[DFT (PBEsol)] sodium lithium tin oxide Na3LiSn2O6 (P1, #1) (remark: doubtful: the cell and its end members may not have kept one structure): energy of mixing ΔE_mix (reference states: Na2SnO3 and Li2SnO3, both in space group C2/c) = 16.74 meV atom⁻¹